Calculated properties

When Ta6CN (P-31c) is calculated with r²SCAN, the formation energy is -0.5 eV per atom.